{"compound": "Ca4Nb2O9", "space_group": "P21/c", "system": "Nb vacancy, site 4e at 0.33 0.51 0.16", "method": "DFT-HSE06", "charge-state transition level (2+/3+) referenced to the VBM [eV]": 1.43, "charge-state transition level (2+/3+) under the CBM [eV]": 3.52, "charge-state transition level (3−/1−) referenced to the VBM [eV]": 2.03, "charge-state transition level (3−/1−) under the CBM [eV]": 2.92, "charge-state transition level (5−/3−) referenced to the VBM [eV]": 3.28, "charge-state transition level (5−/3−) under the CBM [eV]": 1.67}
{"compound": "tetragonal ZnMgS2", "space_group": "P-4m2", "system": "antisite magnesium on the zinc sublattice, in the growth that favours it most", "method": "r2SCAN with HSE06 band edges", "defect formation energy at the valence band maximum (q = +2) [eV]": 0.99, "defect formation energy at the valence band maximum (q = 0) [eV]": 0.00}